DFT results

* ordered ScSn₂.₅Ge₀.₅ in Amm2: r2SCAN meta-GGA ΔHf -0.23 eV per atom
* Y₆AsSe₅ in C2/m: r²SCAN+SOC (remark: doubtful: it includes the strain energy of another functional's geometry) ΔHf -2.03 eV per atom
* In6AlP7 in R3m: HSE06 hybrid DFT (remark: doubtful: it includes the strain energy of another functional's geometry) ΔHf -0.37 eV per atom
* SrZnO₂ (strontium zinc oxide) in P3₁21: MS1 (remark: doubtful: it includes the strain energy of another functional's geometry) ΔHf -2.14 eV per atom